A neutral germanium monovacancy (V_Ge) in GeP3 in R-3m, rhombohedral (32-atom cell) was studied in DFT (PBEsol), where its density of states within about 0.4 eV of the Fermi level equals 0.214 states/eV per atom.
Within DFT (PBEsol), aluminum substituting for tin (Al_Sn) in SnSi3Ge4 in P-43m, cubic (1 in 4) is found to have a lattice constant a of 5.654 Å, a mean distance from the doped site to its 4 nearest neighbours of 2.436 Å and a change in volume per atom of -1.179 %.
The (010) surface of MoAg in P21/m, monoclinic (12.3 Å film) was studied in PET-OMat-S (machine-learned potential), where its surface energy equals 1.73 J/m².
Within revPBE+D3(BJ), the (11-20) surface of InGaP2 in P3m1, trigonal (8.0 Å film) is found to have a calculated smallest direct gap of 1.903 eV. As measured, bulk Ga0.5In0.5P (alloy, F-43m) has a band gap of 1.98 eV.
The (010) surface of HfPtSi in Pnma, orthorhombic (7.8 Å film) was studied in DFT-LDA (remark: doubtful: it includes the strain energy of another functional's geometry), where its surface energy equals 2.81 J/m².
The (100) surface of Ti5NbN6 in C2/m, monoclinic (4.5 Å film) was studied in DFT (PBE), where its work function equals 2.94 eV.
Hf3Rh3SiGe2 in P-6 was studied in DFT (PBE), where its volume equals 16.4 Å³ per atom.
Within DFT (r2SCAN), a neutral oxygen interstitial defect (O_i) in Mo6SbS8 in R-3, rhombohedral (30-atom cell, from the pure elements) (remark: doubtful: it includes the strain energy of another functional's geometry) is found to have a defect formation energy of -0.29 eV.
Within MACE-MPA-0 (machine-learned potential), the (100) surface of Nb2Mo3 in C2/m (19.4 Å film) is found to have a surface energy of 3.02 J/m².
The (10-10) surface of wurtzite InP in P63mc (7.2 Å film) was studied in DFT (PBE), where its ionization potential equals 5.35 eV. Experimentally, InP (F-43m) has an ionisation energy of 5.85 eV.
Vanadium substituting for tungsten (next to 2 Ge and 8 Si) in W2MoGe2Si4 in Fmm2, orthorhombic (1 in 6) was studied in optB88-vdW (remark: doubtful: it includes the strain energy of another functional's geometry), where its substitution energy equals -0.44 eV.
Within DFT (PBEsol), the (001) surface of MnP-type NiSi in Pnma, orthorhombic (14.0 Å film) (remark: doubtful: it includes the strain energy of another functional's geometry) is found to have a surface energy of 2.09 J/m².
Within MACE-MPA-0 (machine-learned potential), titanium substituting for hafnium (Ti_Hf) in HfTaC2 in R-3m, rhombohedral (1 in 7) is found to have a substitution energy of 0.39 eV.
Within PET-MAD-S 1.6 (machine-learned potential), Sc3InGa4N8 in P1, triclinic is found to have a bulk modulus of 156 GPa.
Within DFT (PBEsol), a neutral native titanium interstitial (Ti_i) in Ba3TaTi2O9 in P4/mmm, tetragonal (30-atom cell) is found to have a density of states within about 0.4 eV of the Fermi level of 0.349 states/eV per atom.
ZrTiSi4 in Amm2, orthorhombic was studied in DFT (r2SCAN), where its lattice constant a equals 3.614 Å, its lattice constant b equals 3.604 Å and its lattice constant c equals 14.26 Å.